Calculations on TiSe (titanium(II) selenide) (No. 194) (uniaxial strain ε = +0.5% along [0001]) with DFT (PBEsol) yield a DOS within ~0.2 eV of EF of 0.543 states/eV per atom, an average Fermi velocity of 2.500 10⁵ m/s, a ΔE vs. the undeformed cell of 0.177 meV/atom and a σ (uniaxial, tension positive) of 1.014 GPa.
Calculations on InSeS2 (No. 1) with rSCAN (remark: doubtful: it includes the strain energy of another functional's geometry) yield a mixing energy relative to InSe3 and InS3 in the P1 structure of -0.924 meV/atom.
Calculations on Mg3Zr2 (No. 166) (+2% (0001) biaxial strain) with DFT (PBEsol) yield a DOS within ~0.2 eV of EF of 0.723 states/eV per atom, a ΔE vs. the undeformed cell of 5.933 meV/atom and a mean in-plane stress σ∥ (positive = tensile) of 2.210 GPa.
Calculations on Ca2La4PdPt5 (No. 139) with DFT (PBEsol) yield a longitudinal sound speed in the polycrystalline material of 3.315 km s⁻¹, an isotropic aggregate VS of 1.577 km s⁻¹ and an elastic-constant Debye temperature TD of 186.8 K.
With HSEsol, we obtain for TiCr5 (No. 12) an atomic volume of 11.5 Å3/atom.
Calculations on TiPtGe (No. 186) with DFT (PBEsol) yield a bulk modulus B of 156 GPa.
Calculations on WSTe (No. 164) (+2.4% (0001) biaxial strain) with r²SCAN+D3(BJ) yield a strain perpendicular to the (0001) plane of -0.971 %.
Calculations on Ti3Ni3GeSi2 (No. 189) with OFR2 yield an atomic volume of 13.1 Å3/atom.
Calculations on MgAg2SiS4 (P-42m) with r2SCAN meta-GGA yield a conduction-band effective mass of 0.37 m_0.
With DFT (PBEsol), we obtain for AgGa2Ge5 (No. 69) an atomic volume of 18.1 Å3/atom.
Calculations on AuPt2 (No. 12) (lattice fixed to that of AuCu2) with HSE06 hybrid DFT yield a DOS within ~0.4 eV of EF of 0.856 states/eV per atom.
Calculations on BeZnCdTe3 (No. 9) with HISS yield a bulk modulus B of 52 GPa.
Calculations on HfSnS4 (No. 65) with TM yield a DOS within ~0.2 eV of EF of 0.049 states/eV per atom.
With DFT (PBEsol), we obtain for CaNiZn (Imma) an atomic volume of 16.7 Å3/atom.
With HSE06 hybrid DFT, we obtain for stannite-type AZTS (+0.5% (110) biaxial strain) a strain perpendicular to the (110) plane of -0.405 %.
With DFT-LDA, we obtain for YZr2Al6 (No. 191) an E_f of -0.48 eV/atom.